{"compound": "K3LuH2F4", "space_group": "C2/m, #12", "system": "same cell size and shape as K3ScH2F4", "method": "HSE06", "computed Eg^dir [eV]": 5.756}
{"compound": "MgSnPBi", "space_group": "I212121", "method": "r2SCANh", "computed Eg^dir [eV]": 0.665}
{"compound": "CuInTe2", "space_group": "Pmn21", "expt.": "CuInTe2 (chalcopyrite, I-42d): band gap 0.95 eV (298 K)", "method": "B1WC", "computed Eg^dir [eV]": 0.367}
{"compound": "Mo3S4Se2", "space_group": "Cm, #8", "system": "under biaxial strain of -1.5% in the (001) plane", "method": "HSE06+D3", "computed Eg^dir [eV]": 1.900, "strain energy per atom [meV atom⁻¹]": 3.786, "average in-plane stress (σxx + σyy)/2 (tensile > 0) [GPa]": -2.114}
{"compound": "Fr3KBr4", "space_group": "Cmmm, #65", "system": "uniaxial [010] strain of +1.5%", "method": "r2SCAN", "computed Eg^dir [eV]": 4.383}
{"compound": "carbon diselenide (CSe2)", "space_group": "P42/mnm, #136", "method": "HSE06+D3(BJ)", "computed Eg^dir [eV]": 2.870}
{"compound": "ordered Mg0.5Zn0.5ZrP2O8", "space_group": "C2/m, #12", "method": "HSE06", "computed Eg^dir [eV]": 5.394}
{"compound": "bismuth sulfide (Bi2S3)", "space_group": "P31c, #159", "system": "under biaxial strain of +1.6% in the (0001) plane", "expt.": "Bi2S3 (Pnma): smallest direct gap 1.7 eV (electrodeposited film)", "method": "HSE06", "computed Eg^dir [eV]": 1.944, "directionally averaged hole effective mass (harmonic mean) [m_e]": 1.339, "strain energy per atom [meV atom⁻¹]": 1.769, "average in-plane stress (σxx + σyy)/2 (tensile > 0) [GPa]": 0.725}
{"compound": "Mg2InSbO6", "space_group": "R3", "method": "HSE06", "computed Eg^dir [eV]": 4.209, "50th-percentile optical transition energy [eV]": 11.38}
{"compound": "ordered CuI0.75Cl0.25", "space_group": "P-43m, #215", "system": "under biaxial strain of -1% in the (001) plane", "method": "GFN1-xTB (tight binding)", "computed Eg^dir [eV]": 2.305}
{"compound": "Ta4Ir5Bi5", "space_group": "I-4, #82", "method": "LDA", "computed Eg^dir [eV]": 1.065}
{"compound": "NaNCO", "space_group": "Pm", "method": "GW (G₀W₀@HSE06)", "computed Eg^dir [eV]": 8.540, "50th-percentile optical transition energy [eV]": 11.26}
{"compound": "MgPb3Sn2Te6", "space_group": "P3m1, #156", "method": "vdW-DF2", "computed Eg^dir [eV]": 0.705}
{"compound": "Ga4TiO8", "space_group": "C2/m, #12", "method": "PBEsol", "computed Eg^dir [eV]": 2.521}
{"compound": "SNF3", "space_group": "Pnma, #62", "system": "at 4 GPa", "method": "rev-vdW-DF2", "computed Eg^dir [eV]": 3.779}
{"compound": "C2H4Sb4", "space_group": "Cc", "system": "at 3 GPa", "method": "HLE17", "computed Eg^dir [eV]": 0.938}